DFT results

Formula & Symmetry & System & Method & Remark & Result \\
\hline
low-density amorphous InGaZnO4 (5.53 g/cm³) & - & Zn atom (neighbours O at 1.89, 1.99 and 2.00 Å; H at 1.63 Å; nearest metal Zn at 2.77 Å; 1.63 Å from the defect) at interstitial H (charge -1; as H on metal; nearest metals Zn at 1.6 Å, Zn at 1.7 Å, Zn at 2.5 Å, Zn at 2.9 Å and Zn at 3.1 Å) & LAK on r2SCAN geometries & such values missed their lab check; a learned potential made the glass; usually not the lowest form at this charge; includes a lasting rearrangement of the glass & ⁶⁷Zn quadrupole coupling constant (C_Q) -14.6 MHz; quadrupole asymmetry parameter η 0.64 \\
quartz (silica) & P3_221, No. 154 & v_Si-F_O, charge -1, C1 symmetry, local vibrational mode: the 2nd highest of 2, mainly a stretch of Si-F, in a phonon gap & HSE06 at r2SCAN's lattice & its lab check passed, but had no case like this & mode frequency (harmonic) 970 cm-1 \\
H-transfer step from adsorbed SiH2(CH3)2 to the Ru(0001) surface, SiH2(CH3)2* → SiH(CH3)2* + H* & - & - & harmonic transition-state theory on r2SCAN+rVV10//rev-vdW-DF2 & the same calculation in rev-vdW-DF2 missed its lab check on barriers; it probably has a faster way to split; no saddle was found on the path; a reactant or product has no intact minimum & log10 of the backward rate constant in site⁻¹ s⁻¹ at 300 °C and unit coverages 12.8 \\
clean molybdenum (110) surface & - & MoO2Cl2 adsorbed on a full inhibitor layer of butanal (bound by butanal → C4H7O* + ½ H2; 5.9 per nm²), less one molecule per cell,, in-plane cell area 1.54 nm² & transition-state theory on optB88-vdW//r2SCAN+rVV10 & not checked against measurements; the adsorbed precursor is ionized, so this holds only at about one per cell; with estimated vibrations & Arrhenius E_des for intact molecular desorption at 400 °C 0.71 eV; decadic logarithm of the molecular desorption rate constant in s⁻¹ at 250 °C 9.6; decadic logarithm of the molecular desorption rate constant in s⁻¹ at 400 °C 11.1; decadic logarithm of the molecular desorption rate constant in s⁻¹ at 550 °C 12.1 \\
M-phase (P21/c) HfO2 (001) film with 6 layers of metal ions and vacuum on both sides & - & 26 Å² surface cell, 1 HCl added to each of the top and bottom faces & HSE06 on r2SCAN+rVV10 geometries & not checked against measurements; sensitive to the arrangement of H; the k-mesh can miss a band edge & VBM depth below the mean vacuum level of the two faces 8.21 eV; electron affinity χ (two-surface average) 2.87 eV; calculated E_gap (counting any surface states) 5.34 eV \\
a-WO3 with 4.1 OH/nm² (W native oxide model) & - & HfCl4 adsorbed on a full inhibitor layer of (dimethylamino)trimethylsilane (bound by SiMe3(NMe2) + H* → SiC3H9* + C2H7N; 2.7 per nm²), less one molecule per cell,, in-plane cell area 1.46 nm² & transition-state theory on HSE06-D3(BJ)//r2SCAN+rVV10 & not checked against measurements; one patch of a glass that a learned potential made; with estimated vibrations & Arrhenius E_des for intact molecular desorption at 250 °C 1.22 eV; decadic logarithm of the molecular desorption rate constant in s⁻¹ at 150 °C 3.1; decadic logarithm of the molecular desorption rate constant in s⁻¹ at 250 °C 5.9; decadic logarithm of the molecular desorption rate constant in s⁻¹ at 350 °C 7.8 \\
corundum (alumina) & - & H_i-Ge_Al, charge state -2, C3 symmetry & r²SCAN & - & length of the defect's H-Ge bond 1.530 Å; net spin magnetic moment 0 Bohr magnetons \\